First-principles data

1. hcp Ru (11-22)[1-100] symmetrical tilt grain boundary containing Cl, 1.06 solute atoms per nm²: RPBE (remark: the same calculation in r2SCAN missed its lab check) strongest-binding-site segregation energy, relative to the most stable site in bulk Ru (negative if bound) -0.81 eV